Computed values

| crystal | space group | system | method | band gap in PBEsol [eV] |
|---|---|---|---|---|
| TlLuSe2 | R-3m | compare: elements | DFT-PBEsol | 0.81 |
| TaIrSi | F-43m | compare: structure | DFT-PBEsol | 0.74 |
| MgRh2H6 | I4/mmm | compare: mixture | DFT-PBEsol | 0.00 |
| ZnTi(BO3)2 | R-3 | compare: mixture | DFT-PBEsol | 2.71 |
| CaMnTc2O6 | R3 | compare: mixture | DFT-PBEsol | 0.43 |
| BaSrTh2O6 | P21/m | compare: mixture | DFT-PBEsol | 3.94 |
| AgSbCl | P-3m1 | compare: mixture | DFT-PBEsol | 0.29 |